Computed values

When PbGeSeO6 [P312, No. 149] (uniaxially strained by -0.75% along [0001]) is calculated with MACE-MPA-0 (machine-learned potential), the energy relative to the unstrained cell is 0.251 meV/atom and the uniaxial stress, positive in tension is -0.802 GPa.
We ran PET-OMat-S (machine-learned potential) on Ti3SnO8 [P2] (+0.75% uniaxial strain along [100]) and found that its energy relative to the unstrained cell is 0.324 meV/atom and its uniaxial stress, positive in tension is 1.279 GPa.
When TiMo3 [R-3m, No. 166] (+3% (11-20) biaxial strain, out-of-plane dimension fixed) is calculated with SevenNet-0 (machine-learned potential), the energy relative to the unstrained cell is 37.34 meV/atom and the mean in-plane stress, positive in tension is 11.64 GPa.
We ran GFN1-xTB (tight binding) on NiCu6 [C2/m, No. 12] (+1.5% axial strain along [010] at fixed cross-section) and found that its energy relative to the unstrained cell is 1.304 meV/atom and its uniaxial stress, positive in tension is 1.387 GPa.
When Bi8O8Te3S [P4/mmm, No. 123] (strained +3% in shear between [110] and [001]) is calculated with PET-OMat-S (machine-learned potential), the energy relative to the unstrained cell is 0.143 meV/atom and the shear stress is 0.148 GPa.
When Ni7Mg [Fm-3m, No. 225] ((001)-plane biaxial strain: -0.5%) is calculated with DFT (PBEsol), the energy relative to the unstrained cell is 0.405 meV/atom and the mean in-plane stress, positive in tension is -1.131 GPa.
We ran r²SCAN+D3(BJ) on ScInTe3 [Cmc2_1, No. 36] (uniaxially strained by -1.5% along [100]) and found that its energy relative to the unstrained cell is 1.321 meV/atom and its uniaxial stress, positive in tension is -0.846 GPa.
We ran r2SCAN meta-GGA on ZnGaF5 [Immm, No. 71] (uniaxially strained by -1.5% along [100]) (remark: doubtful: two programs disagree under PBEsol) and found that its energy relative to the unstrained cell is 2.331 meV/atom.